| Crystal | Symmetry | System | Functional | Vacuum work function [eV] |
|---|---|---|---|---|
| Mo$_{8}$W$_{2}$Nb | C2/m | (100) surface, t$_{film}$ = 11.2 Å | r2SCAN+SOC | 3.9 |
| FeIr2Rh | I4/mmm | (100) surface, 7.6 Å film | TM | 5.1 |
| AlZn$_{2}$SrSi | I4mm | (100) surface, t$_{film}$ = 10.6 Å | r2SCAN meta-GGA | 3.5 |
| RuPtNi2 | P4/mmm | (110) surface, 7.4 Å film | HSE06 hybrid DFT | 5.0 |
| Ag$_{2}$LaSi$_{2}$ | I4/mmm | (100) surface, t$_{film}$ = 8.5 Å | GGA-PBEsol | 3.9 |
| AuCuO$_{2}$ | P6$_{3}$/mmc | (10$\bar{1}$0) surface, t$_{film}$ = 12.9 Å | r2SCAN+D4 | 5.9 |
| YLa$_{2}$O$_{3}$ | P$\bar{3}$m1 | (10$\bar{1}$0) surface, t$_{film}$ = 12.1 Å | GGA-PBEsol | 3.0 |
| Sc$_{2}$NO | C2/c | (110) surface, t$_{film}$ = 9.5 Å | GGA-PBEsol | 3.3 |
| InAuSr | Pnma | (010) surface, t$_{film}$ = 7.1 Å | GGA-PBEsol | 3.3 |
| ScRhCoIn | F-43m | (110) surface, 11.0 Å film | r2SCAN meta-GGA | 4.2 |
| Ga$_{2}$PtZr | Pnma | (001) surface, t$_{film}$ = 19.7 Å | HSE06 hybrid DFT | 4.1 |
| Ga$_{2}$CuTi$_{6}$ | P$\bar{6}$2m | (10$\bar{1}$0) surface, t$_{film}$ = 18.8 Å | vdW-DF3-opt2 | 4.3 |
| Ni$_{4}$PdCo | P3m1 | (11$\bar{2}$0) surface, t$_{film}$ = 7.6 Å | AM05 | 4.2 |
| ordered CoGa$_{0.8}$Al$_{0.2}$ | P4/mmm | (110) surface, t$_{film}$ = 8.0 Å | HSE06 hybrid DFT | 4.8 |
| WTa$_{2}$ZrC$_{4}$ | - | (11$\bar{2}$0) surface slab, roughly 8 angstroms thick | MS-PBEl | 3.7 |
| VNi3 | - | (10-10) film, about 8 Å thick, with Cu for the outermost Ni | r2SCAN meta-GGA | 4.8 |